Simulation summary

crystal  case  theory  remark  distance from Ru to its nearest atom [Å]
an extra Ru atom in amorphous ZnSnO3  charge +4, mean over cells' lowest sites  r2SCAN  this method missed its lab check; a learned potential made the glass; charge or spin leaves the guest in some cells  1.87
ruthenium interstitial in amorphous SrTiO3  charge +1 e, most stable site in each amorphous cell, cell-averaged  r2SCAN  this method missed its lab check; a learned potential made the glass  1.96